HSE06 gives Te substituting for Cl in Cs2NbClI5 [I4mm] (1 in 4) a density of states within about 0.4 eV of the Fermi level of 0.287 states/eV per atom.

sX-LDA gives Sb substituting for S (site 3 of 5) in Pb3Zn2S5 [Cm] (1 in 15) (remark: doubtful) a net spin moment of the cell of 1 μB.